DFT results

[r²SCAN] H at the coincidence-site-lattice interface Rh(111)/bcc Ta(110), one solute atom per 0.75 nm², with Ta strained -0.4% and -2.4% to fit a 6:5 surface-cell match at 19.5° rotation (remark: this method missed its lab check; an idealized interface, with no sites tried inside the Ta; the host has moments that may be an artifact; the conductor would break within itself first): Rice-Wang ΔW_sep per solute, solute retained on the cleaved Rh surface (< 0 embrittling) = -0.71 eV, segregation-induced change in ideal work of fracture per unit area, solute ending up on the Rh fracture surface = -0.15 J/m²
[RPBE on rescaled r2SCAN geometries] Ir (space group Fm3̄m), freestanding 1.73 nm thick membrane with (100) surface orientation, made, number of atomic layers N = 9: N(E_F) = 0.972 states/(eV atom)
[rev-vdW-DF2] HCOOH* dissociation into HCO* and OH* on Cl-precovered Mo(110) (8.9 Cl/nm²), A = 1.12 nm² (remark: this method missed its lab check on clean surfaces' barriers; the layer rearranges into a higher form than its reference, and a lower one may exist; it binds differently on the clean surface): change in apparent activation energy relative to the clean surface, both measured from the gas phase = 2.09 eV
[HSE] corundum (Al₂O₃), oxygen vacancy defect, charge -1, spin 1/2, about C1 symmetry, nucleus: Al with 3 O at 1.92 to 2.03 Å, 2.68 Å from the atom with the most spin (remark: this charge is never the stable one; the isotropic part lacks core polarization): smallest-magnitude principal component of A(²⁷Al) = -31.8 MHz, intermediate-magnitude principal value of the ²⁷Al hyperfine tensor = -39.0 MHz, principal ²⁷Al hyperfine coupling of largest magnitude = 42.8 MHz
[LAK on r2SCAN geometries] amorphous In-Ga-Zn oxide (In:Ga:Zn = 1:3:2), O atom (bonded to 2 In and 2 Zn; 3.63 Å from the defect) at interstitial H (charge +1; as a hydroxyl; nearest metals Ga at 2.4 Å, Zn at 2.6 Å, In at 2.6 Å, Ga at 2.7 Å and Zn at 2.9 Å) (remark: such values missed their lab check; a learned potential made the glass): C_Q(¹⁷O) = -2.25 MHz
[a mean-field microkinetic model on RPBE//rev-vdW-DF2 (worse than guessing on published processes)] CoSi growth by thermal ALD on mixed Co/Si-terminated CoSi(100) with the pulse sequence Co(C5H5)(CO)2–SiHCl₃–H₂, doses: 10 Pa for 2 s then 100 Pa for 10 s then 100 Pa for 10 s, with 5 s purges (remark: this model missed its lab check; growth from the precursor alone may be false; the model has no sink for the precursor's carbon, so any that stays limits growth; some by-products' volatility is assumed; etching; that may be false, as this functional puts deposition too far uphill; etching may be this functional's error): net number of Co atoms deposited per unit area per cycle at 400 °C = -1.2 atoms/nm², net number of Si atoms deposited per unit area per cycle at 400 °C = -1.2 atoms/nm²
[transition-state theory with Eckart tunneling on PBE0-D3(BJ)//ωB97X-D3(BJ)] gas-phase oxygen transfer CoCp(CO) + N2O → CoOCp(CO) + N2 (remark: the same calculation in ωB97M-V missed its lab check on rates; part of the path wasn't followed, so the barrier may be higher): log10 of the high-pressure-limit rate constant (cm³ molecule⁻¹ s⁻¹) at 100 °C = -27.1, log10 of the high-pressure-limit rate constant (cm³ molecule⁻¹ s⁻¹) at 200 °C = -24.3, log10 of the high-pressure-limit rate constant (cm³ molecule⁻¹ s⁻¹) at 300 °C = -22.4, log10 of the high-pressure-limit rate constant (cm³ molecule⁻¹ s⁻¹) at 400 °C = -21.1
[GGA-PBEsol] Ru (space group P6₃/mmc), randomly distributed N interstitials, defect-to-lattice-site ratio 6.2:100: mass per unit volume = 12.3 g/cm^3, volume change relative to the perfect crystal with the same number of lattice sites (uncertainty at least 0.5 percentage points) = 3.6 %
[HSE] m-phase Hf₀.₅Zr₀.₅O₂ (P21/c), Sn dopant at 6.25% of cation sites, non-charge-compensated O vacancies at 3.12% of O sites, relaxed lattice parameters and positions (zero stress), one Hf₁₅Zr₁₅Sn₂O₆₂ SQS, no configurational averaging (remark: not checked against measurements): smallest of the three pseudocubic lattice parameters = 5.118 angstrom, intermediate pseudocubic lattice constant = 5.176 angstrom, maximum pseudocubic lattice parameter = 5.321 angstrom
[optB88-vdW//rev-vdW-DF2] the reaction CNH2* → NH2* + C* on Al/Ir-terminated IrAl(110) (remark: the same calculation in rev-vdW-DF2 missed its lab check; the surface itself rearranges): reaction barrier measured from the adsorbed reactant = 1.50 eV
[r²SCAN] polar orthorhombic (Pca21) Hf0.5Zr0.5O2 with Ni on 6.25% of the cation sites and compensating vacancies on 3.12% of the O sites, stress-free, one quasi-random Hf15Zr15Ni2O62 cell (remark: not checked against measurements): cell length a = 5.242 angstrom, lattice constant b = 5.051 angstrom, c = 5.089 angstrom
[ωB97M-V//ωB97X-D3(BJ)] BF₂I⁻(g) → BFI⁻(g) + F(g) (remark: not checked against measurements): D(0 K) = 5.29 eV
[RPBE//rev-vdW-DF2] MoO(NH₃)Cl* → MoO(NH₃)* + Cl* on the Mo/N-terminated β-Mo₂N(001) surface: reaction barrier measured from the adsorbed reactant = 0.71 eV
[r2SCAN on r2SCAN+rVV10 geometries] m-Hf₀.₅Zr₀.₅O₂ (001) slab in vacuum (P21/c, 12 cation layers), alternately stacked hafnium and zirconium planes, uncoated (remark: not checked against measurements): surface formation energy (mean of both faces) = 1.7 J/m², excess energy over the monoclinic bulk crystal (space group P21/c) = 231.6 meV per cation, E_rel of the parent crystal (reference: bulk monoclinic P21/c) = 0.3 meV per cation, magnitude of the vacuum potential step across the slab = 0.29 eV
[LC-ωPBE-D3(BJ)/SMD//B3LYP-D4] reaction in which H₂O₂ in water oxidizes the gallium–phosphorus bond of the GaP model cluster GaCl₂(H₂O)-PH₂, pathway other than the lowest located, oxidation via two or more elementary steps, 3 additional waters treated explicitly, 1 molar etchant (remark: this method missed its lab check; the metal has fewer neighbors than in many solids, so may react far more easily than its film; the metal may hold too few waters; ωB97M-V's barriers on metals are below measured ones): activation free energy at 25 °C (largest rise from the reactants or any earlier minimum) = 128.0 kJ/mol
[transition-state theory on HSE06-D3(BJ)//r2SCAN+rVV10] wurtzite ZnO(0001) with a bridging hydroxyl coverage of 5.6 OH/nm², reaction O-H* + Sn(iPr)(NMe2)3 → O-Sn(iPr)(NMe2)2* + HNMe2 (first ligand exchange), surface supercell of 1.08 nm² (remark: r2SCAN+rVV10 missed its lab check on barriers; the polar slab has an unscreened field; the products lie above the transition state): log10 of the surface reaction rate constant in s⁻¹, starting from the adsorbed state, at 100 °C = 11.8, log10 of the surface reaction rate constant in s⁻¹, starting from the adsorbed state, at 200 °C = 12.0
[r2SCAN+rVV10//rev-vdW-DF2] atomic zinc overlayer on the cobalt (0001) surface, A = 0.85 nm² (remark: not checked against measurements; lies above a mixture of thinner and denser layers in rev-vdW-DF2; its magnetic state may differ from rev-vdW-DF2's): adsorption energy per adsorbate averaged over the adlayer, 9.4 per square nanometre, negative if bound = -1.94 eV
[HSE06 on r2SCAN geometries] amorphous oxide with a metal composition of In:Ga:Zn = 2:1:2, H atom (neighbours Zn at 1.66 Å (which has 4 O); nearest O at 2.66 and 2.68 Å) with the most spin in its sphere at interstitial H (charge 0; as H on metal; nearest metals Zn at 1.7 Å, Ga at 3.0 Å, Zn at 3.4 Å, In at 3.4 Å and In at 3.5 Å) (remark: a learned potential made the glass; the structure isn't a minimum in HSE06; this form is never the stable one in HSE06): A_iso(¹H) = 1045 MHz, ¹H HFCC (smallest-magnitude principal component) = 1044 MHz, principal value of A(¹H) with the second-largest magnitude = 1045 MHz, ¹H hyperfine coupling tensor principal component (largest in magnitude) = 1047 MHz
[r2SCAN+rVV10] the (110) surface of rutile (P42/mnm) TiO2, with water at a chemical potential of -1.0 eV from a free molecule's energy at 0 K, lowest termination found (remark: this method missed its lab check): surface energy = 0.71 J/m²
[HSE] alpha-GaN, nitrogen–boron complex (Nᵢ–B_Ga), charge +2, spin 1/2, about Cs symmetry, nucleus: N with 1 B at 1.46 Å and 3 Ga at 1.94 to 2.07 Å, 2.41 Å from the atom with the most spin: l = 1 component of the spin population in the atom's PAW sphere = 0.016 electrons
[HSE] AsGaIn≡As• defect near the interface of Al₂O₃ on As-ended In₀.₅Ga₀.₅As(001), 1.4 Å into the In0.5Ga0.5As from interface 2, the lower As-terminated (001) face of In0.5Ga0.5As against Al2O3, total charge 0, reaction: As-H → bare As + H in a nearby bond (remark: one path at one site in one model; the bonds that change differ from those named; the reactants have a lower arrangement; not checked against measurements): activation barrier in the forward direction = 0.67 eV, energy difference between final and initial states, E_f − E_i = -0.82 eV
[r2SCAN-D4/SMD//B3LYP-D4] aqueous cleavage of the Si-O bond of Si(CH=CH2)(OH)2-OSiH3 (a cluster model of a low-k film or a silane's monolayer) by HF with H3O⁺, microsolvated by 3 additional H2O, c(preassociated etchant) = 1 mol/L, associative path (remark: this method missed its lab check): activation free energy at 25 °C (largest rise from the reactants or any earlier minimum) = 60.8 kJ/mol, log₁₀(k_TST/s⁻¹) per bond (25 °C, [preassociated etchant] = 1 M) = 2.1
[HSE06 ΔSCF on r2SCAN+rVV10 geometries] surface of dried amorphous SiO₂, with exposed Si atoms under strain and 1.4 free OH per square nanometre, O atom (in CH3O3S; bonded to S; one of 2 alike) of reacted MeSO3H (split into CH3O3S (on Si) and H (on O)), θ = 0.69 nm⁻² (remark: its lab check passed, but had no case like this; one small patch, and a learned potential made the glass; the surface is metastable, as it has a lower form; other products may be lower): O 1s BE (vs. E_vac of the adsorbate-free surface, one-point calibration to experiment) = 538.32 eV, O 1s CLS relative to the substrate component = 0.16 eV
[r²SCAN] reduced-density amorphous InGaZnO₄ (ρ = 4.75 g cm⁻³), Zn atom (bonded to 5 O at 1.98 to 2.22 Å), no defects, quench #6 (remark: such values missed their lab check; a learned potential made the glass): ⁶⁷Zn NMR quadrupolar coupling parameter C_Q = 17.4 MHz, η (EFG) = 0.77
[ωB97X-D3(BJ)] gaseous CHFCl2⁺, doublet, cation of: dichlorofluoromethane: Hirshfeld spin population on the F atom = 0.00, Hirshfeld spin density on each chlorine atom = 0.49
[HSE] c-In₂O₃, tungsten on the indium site, most stable configuration of each charge state (remark: not checked against measurements): change in defect formation energy at -1.5% volumetric strain under hydrostatic deformation, charge state +3, Fermi level at the VBM = 20 meV, change in defect formation energy at +1.5% volumetric strain under hydrostatic deformation, charge state +3, Fermi level at the VBM = -24 meV, ΔE_f at -2% biaxial strain in the (001) plane, lowest-energy defect orientation, q = +3, E_F = E_VBM = 111 meV, ΔE_f at +2% biaxial strain in the (001) plane, lowest-energy defect orientation, q = +3, E_F = E_VBM = 15 meV, E_form(ε = -1%) − E_form(ε = 0), uniaxial σ ∥ [110], q = +3, E_F = E_V, lowest-energy orientation = 18 meV, E_form(ε = +1%) − E_form(ε = 0), uniaxial σ ∥ [110], q = +3, E_F = E_V, lowest-energy orientation = -3 meV
[optB88-vdW//rev-vdW-DF2] reaction NH3* + O* → NH2* + OH* on Ni/Si-terminated NiSi(010) (axes b < a < c) (remark: the same calculation in rev-vdW-DF2 missed its lab check): E_act vs. separately adsorbed reactants = 0.50 eV
[HSE06 on r2SCAN geometries] InAs (F-43m) with a substitutional tellurium concentration of 1.1×10²¹ cm⁻³ (6.25% of the arsenic sublattice), ordered neutral dopants, r2SCAN+rVV10 lattice parameters of the pristine host, spin-orbit coupling neglected (remark: not checked against measurements; the sampled k-points may miss some valleys): E_F − E_CBM of the pure host at equal electron concentration with a homogeneous compensating background charge = 1.519 eV
[HSE06+rVV10 on r2SCAN+rVV10 geometries] one K atom on free-standing monolayer 1H-WS2 with a vacancy of one W and three of its S neighbours (cut from the upper face), where it lands from above, in a periodic sheet of 77 atoms: HOMO energy relative to the vacuum level on the atom's side = -4.81 eV, ε_LUMO relative to E_vac on the atom's side = -4.07 eV
[r2SCAN+rVV10//rev-vdW-DF2] NH₃ on the Al-terminated (110) surface of Al₃Ti (remark: the same calculation in rev-vdW-DF2 missed its lab check): E_ads (negative if bound) = -0.92 eV
[scalar-relativistic ωB97M-V] free pair of neutral cobalt and osmium atoms, most stable electronic state found, E = 0 for the dissociated atoms (remark: not checked against measurements): interaction potential at an internuclear distance of 0.35 Å = 7346.4 eV, interaction potential at an internuclear distance of 0.4 Å = 4956.5 eV, interaction potential at an internuclear distance of 0.45 Å = 3459.6 eV, interaction potential at an internuclear distance of 0.5 Å = 2481.6 eV, interaction potential at an internuclear distance of 0.6 Å = 1330.2 eV, interaction potential at an internuclear distance of 0.7 Å = 720.0 eV
[transition-state theory on optB88-vdW//r2SCAN+rVV10] bare TiN(100) slab, reaction Mo(PhEt)2 → Mo(PhEt)* + PhEt* (Mo(PhEt)2 = bis(ethylbenzene)molybdenum) at a full inhibitor layer of ethanol (bound by EtOH → C2H5O* + ½ H2; 6.7 per nm²), lateral cell area 1.78 nm², under 10 Pa of gas (remark: not checked against measurements; a structure isn't fully relaxed; a surface atom is drawn up, over an unknown barrier; from a constrained structure, not a true saddle; its electronic state is in doubt; the final products' energy is unknown; with estimated vibrations): base-10 logarithm of the per-site net rate in s⁻¹ at 150 °C, assuming no competing reactions = -89.7, base-10 logarithm of the per-site net rate in s⁻¹ at 250 °C, assuming no competing reactions = -72.9, base-10 logarithm of the per-site net rate in s⁻¹ at 350 °C, assuming no competing reactions = -61.5